First-principles data

crystal	symmetry	theory	remark	ΔH<sub>f</sub> [eV atom⁻¹]
Ge<sub>2</sub>AlTaO<sub>6</sub>	Fm-3m	DFT (PBEsol)	-	-2.0
Pb2HfTiO6	Pmm2	DFT (PBE)	-	-2.4
PtNiSi2	P4mm	DFT (PBE)	doubtful: it includes the strain energy of another functional's geometry	-0.5
HfVN<sub>2</sub>	Pmmn	r2SCAN meta-GGA	-	-1.5
Cu4WO4	I4/mmm	r2SCAN meta-GGA	doubtful: it includes the strain energy of another functional's geometry	-0.9
KYHf2O6	P4/mmm	r2SCAN meta-GGA	-	-3.5
SnCd<sub>3</sub>S<sub>4</sub>	P4/mmm	SevenNet-l3i5 (machine-learned potential)	doubtful: it includes the strain energy of another functional's geometry	-0.5
EuRhIn	Pnma	PBE+U	-	-0.5
ordered In<sub>0.5</sub>Ga<sub>0.5</sub>S	R3m	PBE+D3	-	-0.7
CaCu5-type LaCo<sub>5</sub>	-	DFT (PBE)	-	0.0
ordered GaSb<sub>0.25</sub>As<sub>0.5</sub>P<sub>0.25</sub>	P-42m	DFT (PBEsol)	-	-0.3
Sn<sub>2</sub>OF<sub>2</sub>	C2/m	rev-vdW-DF2	-	-2.0